Simulation summary

Calculations on InGa3PSb2As [Pmm2] with vdW-DF3-opt1 yield a volume per atom of 26.4 Å3/atom.